First-principles data

Within r2SCAN+rVV10, TaN(10-10) (P-6m2) grown on Te(10-10) (P3_121) (remark: this method failed a lab check: work of separation) is found to have an interfacial work of separation of 0.47 J/m^2.